DFT results

Calculations on HfAgIn₂ [#123] with r²SCAN yield an In-site V_zz of 15.7 ×10²¹ V/m², an electric field gradient asymmetry η at the indium nucleus of 0.31, a modulus of the indium nuclear quadrupole coupling e²Qq/h of 293 MHz and a highest ν_NQR(In) of 48.5 MHz. Calculations on V₄Cr₃Ga [#123] with r²SCAN yield a d ln μ/d ln V of the magnetic moment μ of 8.71 and an incompressibility K of 99.4 GPa. Calculations on Ba4Sn3MoO12 [I4/mmm] with r²SCAN+U yield a paramagnetic Curie temperature θ_p of -2.1 K. With r²SCAN+rVV10, we obtain for La₂SiAs [#63] a V/N of 28.1 Å3/atom. Calculations on Sc4SnSbO [Cmcm] with r²SCAN yield a mean net atomic charge of Sc from Bader analysis of 1.45 e, a mean net atomic charge of Sn from Bader analysis of -2.23 e, a mean net atomic charge of Sb from Bader analysis of -2.08 e and a mean net atomic charge of O from Bader analysis of -1.51 e. With r²SCAN, we obtain for Ta₂W [#164] a R at λ = 450 nm of 49 %, a R at λ = 550 nm of 50 %, a R at λ = 633 nm of 52 % and a R at λ = 650 nm of 52 %. With r²SCAN, we obtain for Ba₆Pt₂In [#12] a total magnetic moment per atom of 0.07 Bohr magnetons per atom. Calculations on Cs₃RhCl₆ [#12] with r²SCAN+rVV10 yield a closest Rh–Cl contact distance of 2.35 Å and a closest Cs–Cl contact distance of 3.23 Å. Calculations on CeB2O4F [Pbca] with r²SCAN+U shifted to the HSE06 gap yield a n_a(589 nm) of 1.60, a refractive index n along [010] at λ = 589 nm of 1.67 and a RI at 589 nm (along c) of 1.68. Calculations on Ba2SiP4 [Pnma] with r²SCAN+rVV10 yield a closest P–P contact distance of 2.19 Å, a closest Si–P contact distance of 2.24 Å and a closest Ba–P contact distance of 3.12 Å. With r²SCAN, we obtain for Y₂Pd₅Pt₅ [#47] a width of the hyperbolic region of 0.00 eV and an average imaginary part of the interband relative permittivity (800–2500 nm) of 41. With r²SCAN, we obtain for ruthenium-99 Mössbauer spectra of VRu₂Zn [#63] a Ru isomer shift relative to Ru metal of -0.22 mm/s, an eQV_zz(Ru) of 0.25 mm/s, a Ru-site V_zz of 3.27 ×10²¹ V/m² and an electric field gradient asymmetry η at the ruthenium nucleus of 0.65. Calculations on AuS₂Br [#20] with r²SCAN+rVV10 yield a distance to the convex hull of 23 meV/atom, a cohesion energy of 2.94 eV/atom, a ρ of 5.47 g cm⁻³ and an E_form (SOC) of -0.074 eV/atom. With r²SCAN, we obtain for ScZn₈ [#139] a bare Drude plasma energy of 5.63 eV, a lowest unscreened intraband plasma energy over electric-field directions of 4.95 eV, a lowest plasmon energy ħω_pl of 12.83 eV, a localised surface plasmon Q factor (−ε_1/ε_2) for 633 nm light of 0.82, an opaque-surface solar absorptance α_sol of 26 % and a visible light transmission (VLT) through a 10 nm film of 15 %. Calculations on Sr₃In₂Sn₃ [#63] with r²SCAN yield an occupation n_5p per Sn atom of 3.3 and a centre of gravity of the occupied Sn 5p states with respect to the Fermi energy of -2.25 eV. Calculations on MnPd₂Cu [#123] with r²SCAN yield a mean Bader atomic volume of manganese of 10.7 Å³, a mean Bader atomic volume of palladium of 16.8 Å³ and a mean Bader atomic volume of copper of 11.8 Å³.